DFT results

r2SCAN meta-GGA run on (Y, Nb)-codoped t-HfO₂ (P42/nmc) with dopants on 12.5% and 12.5% of cation sites, respectively, stress-free, one quasi-random Hf24Y4Nb4O64 cell (remark: not checked against measurements) finished: shortest edge of the pseudocubic cell = 5.095 Å, middle edge of the pseudocubic cell = 5.109 Å, longest edge of the pseudocubic cell = 5.199 Å
DFT (PBEsol) run on tetragonal P42/nmc HfO₂ co-doped with Nb on 3.12% of cation sites and N on 1.56% of anion sites, stress-free, one quasi-random Hf31NbO63N cell (remark: not checked against measurements) finished: shortest edge of the pseudocubic cell = 5.044 Å, middle edge of the pseudocubic cell = 5.044 Å, longest edge of the pseudocubic cell = 5.170 Å